First-principles data

| formula | system | method | remark | result |
|---|---|---|---|---|
| hydroxylated hexagonal La2O3(0001), with 10.0 OH per nm² | reaction O-H* + O-AlMeCl* → (O)2AlCl* + CH4 (later ligand exchange; following O-H* + AlMe2Cl → O-AlMeCl* + CH4; the grafted Al is bonded to one O and one OH of the surface), 1.20 nm² cell | r2SCAN+rVV10 | not checked against measurements; includes a rearrangement after desorption | desorption energy of the gaseous product -0.44 eV |
| Si(100) 2×1 with both atoms of every dimer bearing one Cl | etch step (*Ge)SiCl3 + *Si-Cl → *Ge-*Si + SiCl4(g), where the two that stay were already bonded before the step (SiCl4 leaving, with a neighbour's Cl; once the site has reacted with 2 Cl2; Ge in place of two of the site's Si neighbours), periodic surface cell, 1.18 nm² in area | RPBE//r2SCAN+rVV10 | r2SCAN+rVV10 missed its lab check on desorption; a better way to the gas may need less; includes the strain of a crowded layer | product desorption energy -0.89 eV |